[TASK] VTaB₂ [#6]: electronic density of states near the Fermi level (within about 0.4 eV) = 0.251 states/eV per atom
[PBEsol] NbZnF₆ [#148], neutral interstitial F (Fᵢ), 32-atom cell, from the pure elements: E_form = -3.95 eV
[LAK] NbTa₄CN₄ [#156], Nb-site Sb (Sb_Nb), 1 in 4: electronic density of states near the Fermi level (within about 0.4 eV) = 0.287 states/eV per atom
[HSE06] Li2RhGa [F-43m], neutral Li vacancy (next to 4 Ga and 4 Li), 32-atom cell: electronic density of states near the Fermi level (within about 0.4 eV) = 0.264 states/eV per atom